Formula & Space group & Method & Remark & Result \\
\hline
La$_{3}$Si$_{2}$N$_{3}$O$_{4}$ & I$\bar{4}$m2 & r2SCAN+D3(BJ) & doubtful: it includes the strain energy of another functional's geometry & heat of formation -2.5 eV per atom \\
Al$_{4}$CuRh & P4/mmm & MACE-MPA-0 (machine-learned potential) & - & V/N 17 Å³/atom \\